Simulation summary

[HSE12s] Y3Si(010) surface (Pnma), 13.6 Å film: computed band-gap energy = 0.00 eV
[HSE06] RuCo2Ni2RhAl6 (Pmm2): computed band-gap energy = 0.00 eV
[CAM-B3LYP] ordered SnHf0.25Zr0.75S3 (Pm): computed band-gap energy = 4.52 eV
[HISS] Rb2LiAlH6 (Fm-3m): computed band-gap energy = 3.83 eV